Computed values

- TiVO4 (Cm): revTPSS magnetic moment 0.2 μ_B/atom
- SnMoS4 (P-6m2), +1.5% biaxial strain in the (0001) plane, other dimensions held: PET-MAD-S 1.6+D3(BJ) (machine-learned potential) (remark: without LO-TO splitting) highest Γ-point phonon frequency 403 cm^-1
- ordered InTe0.5Se0.5 (R3m): PET-OMAD-S+D3(BJ) (machine-learned potential) average volume per atom 30 A^3/atom
- NaAgBr2 (P4/mmm): GW (G0W0@PBEsol) calculated minimum direct energy gap 4.205 eV